{"formula": "β-tin nitride(0001)", "case": "film 3.4 angstroms in thickness", "xc": "PBEsol", "computed energy band gap [eV]": 1.19, "experiment": "bulk Sn3N4 (γ, spinel, Fd-3m): band gap = 1.55 eV"}
{"formula": "Ga2CO", "sg": "P3m1", "case": "neutral native gallium interstitial, 36-atom supercell", "xc": "LDA", "electronic density of states near the Fermi level (within about 0.4 eV) [states/eV per atom]": 0.071}
{"formula": "CuAgBr2", "sg": "R3m", "xc": "PBE", "volume per atom [Å³ per atom]": 27.2}
{"formula": "brucite (MgH2O2)", "case": "sheet, thickness of 2 layers", "xc": "PBE+D3", "E_vac − E_VBM [eV]": 4.55}